Simulation summary

r²SCAN gives monoclinic YBiO$_{4}$ (P2$_{1}$/c) (temperature: 300 K) a median free path (heat carriers) of 19 nm, a median speed (heat carriers) of 2.6 km/s and a median lifetime (heat carriers) of 6.8 ps.